First-principles data

r2SCAN predicts that a Be3 Cu2 Ni1(11-20) slab (No. 164) (ISPIN = 1) has a surface energy of 2.1 J/m2.
r2SCAN+rVV10 predicts that a Cd1 Lu2 Se4(111) slab (No. 62) has a surface energy of 0.8 J/m2.
r2SCAN+rVV10 predicts that an In1 Se2 Ta1(0001) slab (No. 187) has a surface energy of 0.4 J/m2.
r2SCAN+rVV10 predicts that an Ag1 As2 Li1 Sr4 Te2(140) slab (No. 59) has a surface energy of 0.8 J/m2.
r2SCAN gives the (0001) surface of Tl10Sr12O17 (P-3m1) a surface energy of 0.1 J/m2.
r2SCAN+rVV10 predicts that the (110) surface of Ag2HgGeTe4 (Pmn21) has a surface energy of 0.3 J/m2.
r2SCAN gives a hexagonal Laves phase MoBe2(20-21) slab a surface energy of 3.2 J/m2.
r2SCAN gives the (110) surface of CuInSeS (I212121) a surface energy of 0.5 J/m2.
r2SCAN predicts that a Ge1 Ho1 Pd2(100) slab (No. 62) has a surface energy of 1.5 J/m2.
r2SCAN gives a Mn2 Pt3 Sb3 Th1(132) slab (No. 44) a surface energy of 0.9 J/m2.
r2SCAN predicts that an Al1 Ca1 Cr1 O4(201) slab (No. 62) has a surface energy of 1.9 J/m2.
r2SCAN predicts that a Bi4 O12 Si3(211) slab (No. 220) has a surface energy of 1.0 J/m2.